formula & symmetry & case & observed & theory & remark & result \\
\hline
orthorhombic Hf1 Pd5 & #65 & - & - & mBEEF & - & cell volume per atom 15.3 Å3/atom \\
triclinic In1 P1 S3 Se1 & #1 & +1.5% strain applied along the [001] axis & - & HSE06 hybrid DFT & - & calculated smallest direct gap 3.313 eV \\
FrBiF6 & R-3 & - & - & r2SCAN meta-GGA & - & wavenumber of the lowest-lying optical phonon at the Brillouin zone centre (negative if imaginary) 54.37 cm^-1; average high-frequency dielectric constant 2.260; orientationally averaged refractive index in the long-wavelength limit 1.503; birefringence (ne − no) 0.010 \\
tetragonal Al1 Ga1 O4 Pb1 & #125 & - & - & revTPSS & doubtful: it includes the strain energy of another functional's geometry & E_f -1.88 eV per atom \\
trigonal S4 Te2 Zr3 & #164 & at 1.5 GPa & - & rVV10 & without LO-TO splitting & highest-frequency Γ mode without LO–TO splitting 314 cm^-1 \\
Sr2AsI & R-3m & +3% uniaxial strain along [1-100] & - & DFT (PBEsol) & - & wavenumber of the lowest-lying optical phonon at the Brillouin zone centre (negative if imaginary) 55.30 cm^-1 \\
rhombohedral ordered Cd0.75Zn0.25Se & #160 & - & - & SevenNet-0 (machine-learned potential) & - & cell volume per atom 28.3 Å3/atom \\
monoclinic Hg5 Ir2 & #12 & - & - & HISS & - & cell volume per atom 22.0 Å3/atom \\
orthorhombic Ba6 Cd2 In3 Na1 & #71 & +2% biaxial (010) strain at constant perpendicular cell length & - & PET-OMAD-S (machine-learned potential) & without LO-TO splitting & highest-frequency Γ mode without LO–TO splitting 112 cm^-1 \\
rhombohedral La2MnNiO6 & #148 & - & La2MnNiO6 (double perovskite): ordered moment = 3 μB (ceramic, for Mn, neutron diffraction) & HISS & - & maximum local spin moment 2.829 μB \\
Ga3AlSb3As & Cm & - & - & MS2 & doubtful: it includes the strain energy of another functional's geometry & E_f -0.19 eV per atom \\
cubic Ni3 Ta1 & #221 & - & - & HSE12 & without LO-TO splitting & highest-frequency Γ mode without LO–TO splitting 244 cm^-1 \\
cubic O1 Sn1 Zr3 & #221 & - & - & r2SCAN meta-GGA & - & average DOS within approximately ±0.2 eV of the Fermi level 1.349 states/eV per atom \\
rhombohedral Ag1 Au1 La1 Pt1 & #160 & - & - & PET-MAD-S 1.6 (machine-learned potential) & - & elastic tensor component C44 23.84 GPa; Hill-averaged Poisson ratio 0.369; isotropic aggregate VP 3.078 km/s; aggregate shear-wave velocity VS 1.400 km/s; Debye temperature ΘD from the average sound velocity 166.9 K \\
trigonal Al1 B2 N3 & #156 & at 1.5 GPa & - & HSE06 hybrid DFT & - & calculated E_gap 4.48 eV \\
trigonal H1 Rb1 Sb1 Sc1 & #156 & - & - & DFT-LDA & - & E_f -0.51 eV per atom \\